First-principles data

Task: estimate the r²SCAN result for the (10-10) facet of FeB4 in No. 194 (t_film = 9.9 Å).
Answer: electronic DOS in a window of about ±0.2 eV centered on the Fermi energy 0.274 states/eV per atom, spin polarization around the Fermi energy -2.37 % and largest atomic spin magnetic moment 2.292 μ_B

Task: estimate the HSE06 result for the (100) facet of LaNiRuGe2 in No. 119 (t_film = 6.1 Å).
Answer: electronic DOS in a window of about ±0.2 eV centered on the Fermi energy 0.340 states/eV per atom

Task: estimate the vdW-DF-C09 result for the (100) surface of ScNi2Ge2 in I4/mmm (7.7 Å film).
Answer: electronic DOS in a window of about ±0.2 eV centered on the Fermi energy 0.780 states/eV per atom

Task: estimate the PBEsol result for the (100) facet of CaNiGe in No. 129 (t_film = 6.2 Å).
Answer: electronic DOS in a window of about ±0.2 eV centered on the Fermi energy 0.654 states/eV per atom

Task: estimate the r2SCAN+SOC result for Sn4SbP2 in No. 166 (remark: doubtful).
Answer: electronic DOS in a window of about ±0.2 eV centered on the Fermi energy 0.324 states/eV per atom

Task: estimate the r²SCAN result for Y3Ag2Si4 in C2/m.
Answer: electronic DOS in a window of about ±0.2 eV centered on the Fermi energy 0.317 states/eV per atom

Q: What does r²SCAN give for a (10-10)-oriented slab of Y6GaAs2 (~14 Å thick, indexed on the ordered crystal's axes, outermost Y replaced by La)?
A: The electronic DOS in a window of about ±0.2 eV centered on the Fermi energy is 1.193 states/eV per atom.

Task: estimate the HSE06 result for the (0001) facet of MnFe4 in No. 166 (t_film = 4.0 Å).
Answer: electronic DOS in a window of about ±0.2 eV centered on the Fermi energy 0.405 states/eV per atom, spin polarization around the Fermi energy -38.06 % and largest atomic spin magnetic moment 3.662 μ_B

Task: estimate the PBEsol result for the (110) surface of Ni3CuAl2 in P4/mmm (4.1 Å film).
Answer: electronic DOS in a window of about ±0.2 eV centered on the Fermi energy 0.553 states/eV per atom

Task: estimate the r²SCAN result for the (100) facet of PdAuAgIn in No. 119 (t_film = 6.2 Å).
Answer: electronic DOS in a window of about ±0.2 eV centered on the Fermi energy 0.341 states/eV per atom

Task: estimate the r2SCAN+SOC result for the (100) facet of Au3In4Sn2 in No. 119 (t_film = 7.0 Å) (remark: doubtful).
Answer: electronic DOS in a window of about ±0.2 eV centered on the Fermi energy 0.478 states/eV per atom

Task: estimate the HSE06 result for the (100) facet of Au2Ag2SnBi in No. 107 (t_film = 6.2 Å) (remark: doubtful).
Answer: electronic DOS in a window of about ±0.2 eV centered on the Fermi energy 0.197 states/eV per atom

Q: What does r2SCAN+rVV10 give for the (010) surface of V11Cr in Cmmm (6.3 Å film)?
A: The electronic DOS in a window of about ±0.2 eV centered on the Fermi energy is 1.453 states/eV per atom.

Task: estimate the PBEsol+SOC result for YFePdSi2 in No. 119.
Answer: electronic DOS in a window of about ±0.2 eV centered on the Fermi energy 0.578 states/eV per atom

Q: What does r2SCAN+SOC give for the (10-10) facet of PtAg in No. 164 (t_film = 9.6 Å) (remark: doubtful: the cells may differ in a second way, such as a distortion that only some of them made, so their differences needn't come from the stated change)?
A: The electronic DOS in a window of about ±0.2 eV centered on the Fermi energy is 0.686 states/eV per atom.

Q: What does HISS give for the (101) facet of Ca5PdAg4 in No. 123 (t_film = 10.6 Å)?
A: The electronic DOS in a window of about ±0.2 eV centered on the Fermi energy is 0.426 states/eV per atom.